Q: What does r²SCAN+U give for Ra2CrUO6 in Fm-3m?
A: The site moments (Cr) is 2.50 μB and the site moments (U) is -0.87 μB.

Task: estimate the r²SCAN result for SrTaSbO6 in P-31c.
Answer: electron density of states mass 2.3 m_e, effective density of conduction states at 300 K 8.9e+19 per cm³, distance to the next conduction band 0.00 eV, hole mass 7.0 m_e, hole density of states mass 12 m_e and effective density of valence states at 300 K 1e+21 per cm³

Q: What does r²SCAN + spin-orbit coupling give for Cs2AgAsBr6 in Fm-3m?
A: The valence spin splitting is 0.00 meV, the valence spin splitting coefficient α is 0.00 eV Å, the conduction spin splitting is 0.00 meV and the conduction spin splitting coefficient α is 0.00 eV Å.

Task: estimate the r²SCAN shifted to the HSE06 gap result for KCdAsF6 in P312.
Answer: onset of direct absorption at 1 per μm 5.67 eV, calculated onset above band gap 0.03 eV, onset of direct absorption at 10 per μm 5.67 eV, direct absorption at 589 nm 0.00 per μm and efficiency of an ideal solar cell 0.5 μm thick by direct absorption 0.0 %

Q: What does r²SCAN+rVV10 give for Ta2VSe2S4 in R3m?
A: The bulk modulus is 51 GPa.

Task: estimate the r²SCAN result for In2Rh3O8 in C2/m.
Answer: elastic constant (C46) -3.2 GPa

Q: What does r²SCAN give for the 193Ir Mössbauer spectrum of Mg8IrBi2 in C2/m?
A: The isomer shift against Ir metal (Ir) is 0.77 mm/s.

Q: What does r²SCAN+rVV10 give for C10H14Br2ClN in P-1?
A: The energy above hull is 129 meV/atom, the cohesive energy is 4.40 eV/atom and the density is 1.94 g/cm³.

Q: What does r²SCAN give for MoRh5Pt6 in Immm?
A: The permittivity at 633 nm (ε1) is -26 and the permittivity at 633 nm (ε2) is 34.

Q: What does HSE06 give for gallium monotelluride in R3m?
A: The calculated band gap is 0.98 eV.
As measured, GaTe (layered, C2/m) has a band gap of 1.8 eV (0 K).

Q: What does r²SCAN give for V14WFe in Cmmm?
A: The resistivity times mean free path along worst axis is 10.2 ×10⁻¹⁶ Ω m² and the spin polarisation of current is 23 %.

Task: estimate the r²SCAN+rVV10 result for AsTeS3 in P21/c.
Answer: elastic constant (C44) 0.5 GPa, elastic constant (C55) 14.4 GPa, elastic constant (C66) 6.0 GPa, elastic constant (C15) 4.4 GPa, elastic constant (C25) 2.3 GPa and elastic constant (C35) -1.4 GPa

Q: What does r²SCAN+U+rVV10 give for Cs2MgNiCl6 in P-3m1?
A: The net moment is 0.00 μB per atom.

Task: estimate the r²SCAN+rVV10 shifted to the HSE06 gap result for CsHgNbCl6 in P312.
Answer: refractive index at 589 nm (across c) 0.14 and refractive index at 589 nm (along c) 1.98

Q: What does r²SCAN give for Fe4GeAs3 in Pm?
A: The electrons per atom (filled shells, As 4s) is 1.7, the band centre from the Fermi level (filled shells, As 4s) is -12.06 eV, the electrons per atom (filled shells, As 4p) is 3.7 and the band centre from the Fermi level (filled shells, As 4p) is -4.54 eV.

Task: estimate the HSE06 result for HgMn5Br12 in C2/m.
Answer: calculated band gap with spin-orbit coupling 3.10 eV

Task: estimate the r²SCAN result for MgZn3S4 in Pm.
Answer: bulk over shear modulus 2.43, longitudinal sound speed 5.62 km/s, transverse sound speed 2.90 km/s, mean sound speed 3.25 km/s, Debye temperature 354 K and minimum lattice thermal conductivity 0.85 W/(m K)

Q: What does r²SCAN give for GdY7O12 in I212121?
A: The bulk modulus is 148 GPa.

Q: What does r²SCAN give for Sr2AuGaN in P21/m?
A: The states at the Fermi level per eV per atom of its element (Sr 4d) is 0.57, the states at the Fermi level per eV per atom of its element (Au 5d) is 0.067, the states at the Fermi level per eV per atom of its element (Ga 4s) is 0.11, the states at the Fermi level per eV per atom of its element (Ga 4p) is 0.70 and the states at the Fermi level per eV per atom of its element (N 2p) is 0.42.

Task: estimate the r²SCAN result for Ni7GaSb2 in I4/mmm.
Answer: reflectance (450 nm) 50 %, reflectance (550 nm) 63 %, reflectance (633 nm) 67 % and reflectance (650 nm) 68 %

Q: What does r²SCAN+rVV10 give for Ta2PtSe2S4 in C2/m?
A: The volume is 20.4 Å³ per atom.

Task: estimate the r²SCAN result for Hf4RhAl in I422.
Answer: nearest neighbours (Rh–Al) 2.64 Å and nearest neighbours (Hf–Al) 2.84 Å

Q: What does r²SCAN give for CaIn3Sn in Cmcm?
A: The electrons per atom (filled shells, In 5s) is 1.3, the band centre from the Fermi level (filled shells, In 5s) is -4.89 eV, the electrons per atom (filled shells, In 5p) is 1.9, the band centre from the Fermi level (filled shells, In 5p) is -3.31 eV, the electrons per atom (filled shells, Sn 5s) is 1.5 and the band centre from the Fermi level (filled shells, Sn 5s) is -7.13 eV.

Q: What does r²SCAN give for LuZn3 in Pnma?
A: The energy of formation is -0.37 eV per atom.

Q: What does r²SCAN+rVV10 give for La6P5Se in C2/m?
A: The elastic constant (C11) is 138 GPa, the elastic constant (C12) is 41.7 GPa, the elastic constant (C13) is 55.8 GPa, the elastic constant (C22) is 139 GPa, the elastic constant (C23) is 55.8 GPa and the elastic constant (C33) is 124 GPa.

Task: estimate the r²SCAN result for Pd3GaO6 in Cmmm.
Answer: states at the Fermi level 0.32 per eV per atom

Task: estimate the r²SCAN+U result for NiIr2O6 in P42/mnm.
Answer: log moment slope with log volume 2.11 and hydrostatic bulk modulus 235 GPa

Task: estimate the r²SCAN+U result for SrNiTeO6 in P312.
Answer: elastic constant (C11) 241 GPa, elastic constant (C12) 98.6 GPa, elastic constant (C13) 61.9 GPa, elastic constant (C33) 135 GPa, elastic constant (C44) 45.7 GPa and elastic constant (C15) -18.2 GPa

Task: estimate the r²SCAN result for Ba2Al7Sn in P-4m2.
Answer: electrons per atom (filled shells, Sn 5p) 2.8 and band centre from the Fermi level (filled shells, Sn 5p) -3.53 eV

Task: estimate the r²SCAN result for ThMgIr2H6 in R-3m.
Answer: volume 9.6 Å³ per atom

Task: estimate the r²SCAN result for PbF2 in Fm-3m.
Answer: electron density of states mass 2.4 m_e, effective density of conduction states at 300 K 9.4e+19 per cm³, distance to the next conduction band 3.20 eV, hole mass 4.6 m_e, hole density of states mass 20 m_e and effective density of valence states at 300 K 2.3e+21 per cm³

Q: What does r²SCAN give for K2PrIO6 in Fm-3m?
A: The mean electron mass is 0.47 electron masses.